First-principles data

According to HSE06@PBE, HfSn4Se10 [P-3m1, No. 164] has a theoretical minimum direct band gap of 1.608 eV.
At the DFT-r2SCAN level, Cs2GeCl5Br [I4mm, No. 107] (remark: doubtful) shows a hole eff. mass (directional harmonic avg.) of 1.545 m_e.